Calculated properties

GaPt<sub>5</sub>P [No. 123], r2SCAN structure | HSE06 + Boltzmann transport with a constant relaxation time (remark: the same calculation in r2SCAN missed its lab check on Hall coefficients for a constant mean free path; the lattice has imaginary phonons at 295 K in one or more functionals; a component's sign depends on the scattering that is assumed) | ordinary weak-field Hall coefficient at 295 K (negative if electron-like) (field along a): 7.90 ×10⁻¹⁰ m³/C | ordinary weak-field Hall coefficient at 295 K (negative if electron-like) (field along c): 8.95 ×10⁻¹⁰ m³/C | ordinary weak-field Hall coefficient at 295 K (negative if electron-like) (averaged over directions): 8.25 ×10⁻¹⁰ m³/C
antiperovskite La3InN [Pm-3m], r2SCAN structure | r2SCAN + Boltzmann transport with a constant relaxation time (remark: this method missed its lab check on Hall coefficients for a constant mean free path; without dispersion, so weakly bound layers or chains may lie too far apart) | ordinary weak-field Hall coefficient at 295 K (negative if electron-like): -3.62 ×10⁻¹⁰ m³/C
CsTe<sub>2</sub>O<sub>6</sub> [No. 227], r2SCAN structure | LAK + Boltzmann transport with a constant mean free path (remark: the same calculation in r2SCAN missed its lab check; its Fermi surface is small, so slight doping could change this greatly; the mean Hall coefficient's sign depends on the scattering that is assumed) | ordinary weak-field Hall coefficient at 295 K (negative if electron-like): 50.8 ×10⁻¹⁰ m³/C
Cd<sub>2</sub>PtBa [No. 63], r2SCAN structure, axes a < c < b | r2SCAN + spin-orbit coupling + Boltzmann transport with a constant mean free path (remark: the same calculation in r2SCAN missed its lab check; a component's sign depends on the scattering that is assumed; so anisotropic that a polycrystal's value can lie far from the mean) | ordinary weak-field Hall coefficient at 295 K (negative if electron-like) (field along a): 6.37 ×10⁻¹⁰ m³/C | ordinary weak-field Hall coefficient at 295 K (negative if electron-like) (field along b): -0.065 ×10⁻¹⁰ m³/C | ordinary weak-field Hall coefficient at 295 K (negative if electron-like) (field along c): -1.54 ×10⁻¹⁰ m³/C | ordinary weak-field Hall coefficient at 295 K (negative if electron-like) (averaged over directions): 1.59 ×10⁻¹⁰ m³/C
L21 InPd<sub>2</sub>Y, r2SCAN structure | LAK + Boltzmann transport with a constant mean free path (remark: the same calculation in r2SCAN missed its lab check; the lattice has imaginary phonons at 295 K in one or more functionals; the mean Hall coefficient's sign depends on the scattering that is assumed) | ordinary weak-field Hall coefficient at 295 K (negative if electron-like): 0.952 ×10⁻¹⁰ m³/C
Tl<sub>2</sub>Pt<sub>3</sub> [No. 194], r2SCAN structure | PBEsol + Boltzmann transport with a constant mean free path (remark: the same calculation in r2SCAN missed its lab check; the mean Hall coefficient's sign depends on the scattering that is assumed) | ordinary weak-field Hall coefficient at 295 K (negative if electron-like) (field along a): -34.3 ×10⁻¹⁰ m³/C | ordinary weak-field Hall coefficient at 295 K (negative if electron-like) (field along c): 48.1 ×10⁻¹⁰ m³/C | ordinary weak-field Hall coefficient at 295 K (negative if electron-like) (averaged over directions): -6.80 ×10⁻¹⁰ m³/C
LaNi4Si [Cmmm], r2SCAN structure, axes c < a < b | HSE06 + Boltzmann transport with a constant mean free path (remark: the same calculation in r2SCAN missed its lab check) | ordinary weak-field Hall coefficient at 295 K (negative if electron-like) (field along a): -0.729 ×10⁻¹⁰ m³/C | ordinary weak-field Hall coefficient at 295 K (negative if electron-like) (field along b): 0.503 ×10⁻¹⁰ m³/C | ordinary weak-field Hall coefficient at 295 K (negative if electron-like) (field along c): -4.25 ×10⁻¹⁰ m³/C | ordinary weak-field Hall coefficient at 295 K (negative if electron-like) (averaged over directions): -1.49 ×10⁻¹⁰ m³/C
rutile PtO<sub>2</sub>, r2SCAN structure | r2SCAN + spin-orbit coupling + Boltzmann transport with a constant relaxation time (remark: the same calculation in r2SCAN missed its lab check on Hall coefficients for a constant mean free path; it has a gap, or nearly one, in some functional, so may be no metal; the lattice has imaginary phonons at 295 K in one or more functionals; a component's sign depends on the scattering that is assumed) | ordinary weak-field Hall coefficient at 295 K (negative if electron-like) (field along a): -29.9 ×10⁻¹⁰ m³/C | ordinary weak-field Hall coefficient at 295 K (negative if electron-like) (field along c): -19.3 ×10⁻¹⁰ m³/C | ordinary weak-field Hall coefficient at 295 K (negative if electron-like) (averaged over directions): -26.4 ×10⁻¹⁰ m³/C
NaTl-type CdLi [No. 227] | r2SCAN + Boltzmann transport with electron-phonon scattering (remark: this method missed its lab check on Hall coefficients for a constant mean free path) | ordinary weak-field Hall coefficient at 295 K (negative if electron-like): 1.54 ×10⁻¹⁰ m³/C | phonon-limited Hall mobility at 295 K: 19 cm²/(V s)
Mo<sub>6</sub>SnSe<sub>8</sub> Chevrel phase, r2SCAN structure | LAK + Boltzmann transport with a constant mean free path (remark: the same calculation in r2SCAN missed its lab check; the mean Hall coefficient's sign depends on the scattering that is assumed) | ordinary weak-field Hall coefficient at 295 K (negative if electron-like) (field along a): 4.47 ×10⁻¹⁰ m³/C | ordinary weak-field Hall coefficient at 295 K (negative if electron-like) (field along c): -2.45 ×10⁻¹⁰ m³/C | ordinary weak-field Hall coefficient at 295 K (negative if electron-like) (averaged over directions): 2.16 ×10⁻¹⁰ m³/C
NaHg2 [P6/mmm], r2SCAN structure | r2SCAN + spin-orbit coupling + Boltzmann transport with a constant mean free path (remark: the same calculation in r2SCAN missed its lab check; the lattice has imaginary phonons at 295 K in one or more functionals; a component's sign depends on the scattering that is assumed) | ordinary weak-field Hall coefficient at 295 K (negative if electron-like) (field along a): 0.616 ×10⁻¹⁰ m³/C | ordinary weak-field Hall coefficient at 295 K (negative if electron-like) (field along c): 0.328 ×10⁻¹⁰ m³/C | ordinary weak-field Hall coefficient at 295 K (negative if electron-like) (averaged over directions): 0.520 ×10⁻¹⁰ m³/C
Pd<sub>2</sub>BiO<sub>4</sub> [No. 2], r2SCAN structure, axes a < b < c | PBEsol + Boltzmann transport with a constant relaxation time (remark: the same calculation in r2SCAN missed its lab check on Hall coefficients for a constant mean free path; it has a gap, or nearly one, in some functional, so may be no metal; a component's sign depends on the scattering that is assumed; so anisotropic that a polycrystal's value can lie far from the mean) | ordinary weak-field Hall coefficient at 295 K (negative if electron-like) (averaged over directions): -17.3 ×10⁻¹⁰ m³/C